First-principles data

We ran r²SCAN on tetragonal Fe2HfPt5 (space group I4/mmm) and found that its weight gain in the first step of sulfur uptake is 12.7 %. When hexagonal Ni2SbTe (space group P-6m2) is calculated with r²SCAN, the weight gain in the first step of sulfur uptake is 2.9 %. When tetragonal AlFePt2 (space group I4/mmm) is calculated with r²SCAN, the weight gain in the first step of sulfur uptake is 4.2 %. We ran r²SCAN on hexagonal FeNiP (space group P-62m) and found that its weight gain in the first step of sulfur uptake is 11.0 %.